First-principles data

Compound	Space group	Case	Theory	Remark	Result
CuCsH4SO5	Cm	-	PBEsol+D3(BJ)	doubtful: it includes the strain energy of another functional's geometry	formation energy from the elements -1.23 eV/atom
Mg2GeHfO6	Cc	-	HSE06@PBE	-	computed electronic band gap 4.97 eV
SnSSe	-	ultrathin sheet	PBEsol+SOC	doubtful	conduction band minimum below the vacuum level 5.43 eV
ordered Sc0.5In0.25Al0.25N	P2/m	(001) biaxial strain, ε = -0.5%	DFT (PBE)	-	computed electronic band gap 1.40 eV